We ran HSE06 on a vanadium substitutional on silicon complexed with a magnesium substitutional on silicon in 4H-SiC (4H polytype, charge 0, spin 1/2, on the hexagonal site of Si and the quasi-cubic site of Si, about C1 symmetry, nucleus: C with 3 Si at 1.82 to 1.83 Å and 1 Mg at 2.08 Å, 3.43 Å from the atom with the most spin) and found that its principal ¹³C hyperfine value (smallest in size) is 0.83 MHz, its principal ¹³C hyperfine value (middle in size) is 0.91 MHz, its principal ¹³C hyperfine value (largest in size) is 47.2 MHz and its core-polarization part of the isotropic ¹³C hyperfine coupling is -17.7 MHz.

When Be on C's site next to Be on C's site in C (Fd-3m) (charge +1, spin 1/2, about Cs symmetry, nucleus: C with 3 C at 1.50 to 1.53 Å and 1 Be at 1.86 Å, 2.71 Å from the atom with the most spin, mean of 2 alike) is calculated with HSE06, the principal ¹³C hyperfine value (smallest in size) is 23.9 MHz, the principal ¹³C hyperfine value (middle in size) is 24.3 MHz, the principal ¹³C hyperfine value (largest in size) is 66.4 MHz and the core-polarization part of the isotropic ¹³C hyperfine coupling is -15.7 MHz.